Calculated properties

| crystal | method | remark | lg(k_fwd/s⁻¹) at 200 °C | lg(k_fwd/s⁻¹) at 300 °C | lg(k_fwd/s⁻¹) at 400 °C | log₁₀(k_−1/s⁻¹), reverse step, per site with θ = 1 for each reacting adsorbate, T = 300 °C |
|---|---|---|---|---|---|---|
| reaction Rh(CH3CH(CH2)CH3)F* → RhF* + CH3CH(CH2)CH3* on Al/Rh-terminated RhAl(110) | harmonic transition-state theory on r²SCAN+rVV10//rev-vdW-DF2 | the same calculation in rev-vdW-DF2 missed its lab check on barriers; further bonds break past the saddle | 2.1 | 4.0 | 5.4 | 11.2 |